| Crystal | Symmetry | Method | DOS near EF (about ±0.4 eV) [states/eV per atom] |
|---|---|---|---|
| 1T-hafnium ditelluride | P3̄m1 | r²SCAN+rVV10 | 0.198 |